Computed values

[rigid-ion Morse (force field)] SnSiO4 (Cmmm): volume = 10 Å³/atom
[HSE06] Hf2Mn3Ga (R-3m), +1% biaxial strain in the (0001) plane, other dimensions held: lowest optical phonon at the zone centre (negative if imaginary) = 111.1 cm⁻¹
[r²SCAN] Cs2AlBr5 (P4/mmm): lowest optical phonon at the zone centre (negative if imaginary) = -118.6 cm⁻¹
[PET-OMat-S (machine-learned potential)] Y3PdAg2 (P4/mmm): bulk modulus = 69 GPa